{"formula": "TlMnTeO6", "sg": "P312, No. 149", "xc": "r2SCAN", "electrons per atom (filled shells, Tl 6s)": 1.3, "band centre from the Fermi level (filled shells, Tl 6s) [eV]": -4.19, "electrons per atom (filled shells, Tl 6p)": 0.6, "band centre from the Fermi level (filled shells, Tl 6p) [eV]": -4.88, "electrons per atom (filled shells, Mn 3d)": 4.8, "band centre from the Fermi level (filled shells, Mn 3d) [eV]": -4.44}
{"formula": "NbVS2", "sg": "Pnma", "xc": "r2SCAN", "electrons per atom (filled shells, Nb 4d)": 4.3, "band centre from the Fermi level (filled shells, Nb 4d) [eV]": -3.39, "electrons per atom (filled shells, V 3d)": 4.0, "band centre from the Fermi level (filled shells, V 3d) [eV]": -2.11, "electrons per atom (filled shells, S 3p)": 4.5, "band centre from the Fermi level (filled shells, S 3p) [eV]": -5.52}
{"formula": "antiperovskite Mg3AsN", "xc": "r2SCAN", "electrons per atom (filled shells, As 4s)": 1.8, "band centre from the valence band top (filled shells, As 4s) [eV]": -10.35, "electrons per atom (filled shells, As 4p)": 5.0, "band centre from the valence band top (filled shells, As 4p) [eV]": -2.12, "electrons per atom (filled shells, N 2p)": 5.1, "band centre from the valence band top (filled shells, N 2p) [eV]": -3.02}
{"formula": "C10H8ClMnN3O2", "sg": "P-1", "xc": "r²SCAN+rVV10", "electrons per atom (filled shells, N 2p)": 3.2, "band centre from the valence band top (filled shells, N 2p) [eV]": -5.51, "electrons per atom (filled shells, H 1s)": 0.6, "band centre from the valence band top (filled shells, H 1s) [eV]": -6.80, "electrons per atom (filled shells, Cl 3p)": 5.7, "band centre from the valence band top (filled shells, Cl 3p) [eV]": -3.09}